First-principles data

1. one Ag atom on free-standing monolayer h-BN with a 21.8° tilt boundary of pentagons and heptagons, with B-B bonds, where it lands from above: r2SCAN+rVV10 Q<sub>B</sub>(Ag) 0.03 e, Hirshfeld spin moment of Ag 0.64 μB, total spin moment M<sub>tot</sub> 1 μB, shortest silver–boron distance 2.41 angstrom